Calculated properties

According to r²SCAN, the Nd 3d core level of Na3Nd2PaTe6 (space group C2/m) (reference: fcc neodymium, in space group 225) has a binding energy shift of 1.43 eV, an initial state part of the shift of 1.39 eV and a screening part of the shift of 0.03 eV.